Simulation summary

H-terminated Si(110) except at the reaction site, reaction H2O(g) → OH* + H* (dissociative adsorption) at two bonded surface atoms (bare Si and bare Si), slab model with a 1.25 nm² lateral cell by HSE06-D3(BJ)//r2SCAN+rVV10 (remark: not checked against measurements) -> adsorption energy before reaction (negative if bound) -0.89 eV, energy of reaction, from isolated reactants to product -2.73 eV
perovskite SrTiO3 with 1 Ti replaced by Zr in a supercell of 4 formula units, (001) epitaxial film at a biaxial misfit strain of +2%, P1 phase by PBEsol (remark: not checked against measurements; for one orientation of the dopants) -> strain energy relative to the unstrained cell 43.3 meV per formula unit, average in-plane stress (tensile positive) 4.3 GPa
amorphous In-Ga-Zn-O (In:Ga:Zn = 1:1:4), Zn atom (bonded to 4 O; 2.51 Å from the defect) at interstitial H (charge -1; as H on metal; nearest metals Zn at 1.7 Å, In at 1.9 Å, Zn at 2.5 Å, In at 2.9 Å and Zn at 3.2 Å) by LAK on r2SCAN geometries (remark: such values missed their lab check; a learned potential made the glass; usually not the lowest form at this charge) -> C_Q(⁶⁷Zn) -17.5 MHz
threefold-coordinated Si with two O and one Si neighbours and an unpaired dangling bond, near the SiO2/Si(110) interface, 1.4 Å into the amorphous SiO2 from interface 1, total charge 0, reaction: Si• + HF → Si-F + H by r2SCAN (remark: one path at one site in one model; the released atom ends up bonded, not free; not checked against measurements) -> initial-state energy on the reaction path, measured from the bare neutral dangling bond and isolated HF -0.17 eV, EFS relative to neutral DB + HF(g) -1.38 eV, reaction energy from isolated reactants to isolated products -0.69 eV
the gas-phase reaction RuCp(dmpd) → Ru(dmpd) + Cp, dmpd: 2,4-dimethylpentadienyl by PBE0-D3(BJ) (remark: not checked against measurements) -> bond dissociation enthalpy, ΔH_298 515.9 kJ/mol, reaction entropy ΔSr (298 K, 1 bar) 227 J/(mol K)
wurtzite GaN alloyed with Zn at 2.08% of the metal sites and O at 2.08% of the non-metal sites, fully relaxed Ga47ZnN47O supercell, one special quasi-random structure by r2SCAN+rVV10 (remark: not checked against measurements) -> open-circuit longitudinal sound velocity along the c axis 8.13 km/s
(-111)-oriented monoclinic ZrO2 with a hydroxylated surface holding 2.3 terminal OH, 2.3 bridged OH and 2.3 H2O per square nanometre by HSE06 ΔSCF on r2SCAN+rVV10 geometries (remark: its lab check passed, but had no case like this) -> vacuum-referenced O 1s XPS binding energy of the interior component at a depth of roughly 5 Å (calibrated to a single measured peak) 534.50 eV
wz-AlN:Zn,Ta with 4.17% Zn and 2.08% Ta as percentages of all cation sites, fully relaxed Al45Zn2TaN48 supercell, one special quasi-random structure by PBEsol (remark: not checked against measurements) -> lattice constant a 3.127 angstrom, c-axis lattice parameter 4.998 angstrom
pristine W(110), one impact of a neutral 25 eV H atom, incident perpendicular to a 0 K slab, targeted 0.1 Å from the uppermost W atom, undeflected path passing 0.10 Å from a top W atom and 1.48 Å from one 2.1 Å below the top by r2SCAN molecular dynamics (remark: one trajectory, not a mean; leaves out the loss to the electrons, which may be larger) -> maximum H penetration depth (measured from the highest target atom, negative above it) -0.80 angstrom, shortest distance reached between the projectile and any tungsten atom 0.81 angstrom, largest kinetic energy acquired by a recoiling W atom of the target 0.52 eV
CCHCHC dissociation into CHCHC and atomic C on the Al-terminated (001) surface of θ-CuAl2 by r2SCAN+rVV10//rev-vdW-DF2 (remark: not checked against measurements) -> ΔrE for separately adsorbed species 0.35 eV
wz-AlN:Zn,V with 16.7% Zn and 8.33% V as percentages of all cation sites, zero stress, one Al36Zn8V4N48 special quasirandom structure (SQS), single-domain by r2SCAN+rVV10 (remark: not checked against measurements; the gap is narrow, which makes responses unsure) -> stiffness coefficient C11 354 GPa, stiffness coefficient C12 138 GPa, stiffness coefficient C13 111 GPa, stiffness coefficient C33 340 GPa, stiffness coefficient C44 100 GPa
gas-phase OH elimination from CH2OH⁻ yielding CH2⁻, parent molecule: hydroxymethyl radical by ωB97M-V//ωB97X-D3(BJ) (remark: not checked against measurements; the ion is at best metastable) -> fragmentation energy at 0 K 3.69 eV